First-principles data

r2SCAN run on B3N2P [C222], neutral antisite nitrogen on the phosphorus sublattice, 24-atom cell finished: mean outward shift of the defect site's first shell of neighbours = -0.197 Å, largest shift of a host atom = 0.232 Å
r2SCAN run on InNi8Sc3 [P3m1], neutral scandium-site vacancy (next to 12 Ni and 4 Sc), 36-atom cell finished: mean outward shift of the defect site's first shell of neighbours = -0.040 Å, largest shift of a host atom = 0.381 Å
r2SCAN run on CrIr9Nb2 [P4/mmm], neutral iridium-site vacancy (site 4 of 4), 48-atom cell finished: mean outward shift of the defect site's first shell of neighbours = -0.023 Å, largest shift of a host atom = 0.075 Å
r2SCAN+D3(BJ) run on AgI [P6_3mc], neutral iodine-site vacancy (site 2 of 2), 32-atom cell finished: mean outward shift of the defect site's first shell of neighbours = -0.189 Å, largest shift of a host atom = 0.256 Å
PBEsol run on In3Mg3Pt2Rh [P31m], neutral antisite indium on the platinum sublattice, 54-atom cell finished: mean outward shift of the defect site's first shell of neighbours = 0.103 Å, largest shift of a host atom = 0.174 Å
r2SCAN run on SrAg3Al2 [Cmcm], neutral Ag vacancy (8-fold site), 24-atom cell finished: mean outward shift of the defect site's first shell of neighbours = -0.030 Å, largest shift of a host atom = 0.194 Å
r2SCAN run on S5SeTeZn7 [R3m], neutral antisite selenium on the sulfur sublattice (site 1 of 5), 42-atom cell finished: mean outward shift of the defect site's first shell of neighbours = 0.087 Å, largest shift of a host atom = 0.089 Å
r2SCAN run on CuIr2Zn [P4mm], neutral copper-site vacancy, 32-atom cell finished: mean outward shift of the defect site's first shell of neighbours = -0.014 Å, largest shift of a host atom = 0.046 Å
r2SCAN run on Ti5Ru4Ga [P4/mmm], neutral Ru-on-Ga antisite, 40-atom cell finished: mean outward shift of the defect site's first shell of neighbours = -0.016 Å, largest shift of a host atom = 0.028 Å
r2SCAN run on Hf3Si2 [P4/mbm], neutral hafnium-site vacancy (6-fold site), 30-atom cell finished: mean outward shift of the defect site's first shell of neighbours = -0.027 Å, largest shift of a host atom = 0.054 Å
r2SCAN run on N2TiW [P3m1], neutral nitrogen-site vacancy (next to 4 W), 32-atom cell finished: mean outward shift of the defect site's first shell of neighbours = -0.091 Å, largest shift of a host atom = 0.119 Å
r2SCAN run on Zn4SnGeO8 [C2/m], neutral Sn-on-Zn antisite (6-fold site), 28-atom cell finished: mean outward shift of the defect site's first shell of neighbours = -0.052 Å, largest shift of a host atom = 0.303 Å
r2SCAN run on As5Ga6P [C2], neutral arsenic-site vacancy (site 3 of 3), 36-atom cell finished: mean outward shift of the defect site's first shell of neighbours = -0.234 Å, largest shift of a host atom = 0.773 Å
r2SCAN run on AlMg4NbO8 [F-43m], neutral aluminum-site vacancy, 56-atom cell finished: mean outward shift of the defect site's first shell of neighbours = 0.248 Å, largest shift of a host atom = 0.248 Å
r2SCAN run on ordered Ga0.6Al0.4P0.4As0.6 [Cm], neutral arsenic-site vacancy (next to 3 Al and 1 Ga), 30-atom cell finished: mean outward shift of the defect site's first shell of neighbours = -0.245 Å, largest shift of a host atom = 0.329 Å
r2SCAN run on InN6Sc4Y [Pm], neutral nitrogen-site vacancy (next to 2 In, 3 Sc and 1 Y), 24-atom cell finished: mean outward shift of the defect site's first shell of neighbours = 0.045 Å, largest shift of a host atom = 0.156 Å